Calculated properties

With MACE-MPA-0 (machine-learned potential), we obtain for RuIr (space group P-3m1) ((0001) biaxial strain, ε = -2%) a strain-induced change in total energy of 31.30 meV per atom and an average in-plane stress (σ_xx + σ_yy)/2 (tensile > 0) of -18.60 GPa.

Calculations on NbW2Se2Te4 (space group P3m1) with r2SCAN+rVV10 yield an atomic volume of 25.2 A^3/atom.

With PBE0, we obtain for C8H6Se2 (space group P2_1/c) (lattice parameters set to C8H6S2 values) a calculated band gap of 3.73 eV.

Calculations on CoCu (space group R-3m) (pressure: 10 GPa) with r2SCAN-L yield a density of states within about 0.2 eV of the Fermi energy of 0.686 states/eV per atom, an average electron speed at the Fermi level of 4.347 10⁵ m/s, an electron spin polarization in an energy window around E_F of -55.70 % and a maximum spin magnetic moment on a single atom of 1.635 μB.

Calculations on Eu2MgH6 (space group P-3m1) with HSE yield a net magnetization of 1.56 μ_B/atom.

With HSE, we obtain for SrPt2SbGe (space group P4/nmm) a calculated band gap of 0.00 eV.

With GGA-PBEsol, we obtain for BaCa3O4 (space group Pm-3m) (lattice parameters set to SrCa3O4 values) a Debye temperature Θ_D from the average sound velocity of 531.3 K.

Calculations on KNiSbBr2Cl4 (space group C2) with r²SCAN yield a ΔE_f of -1.22 eV atom⁻¹.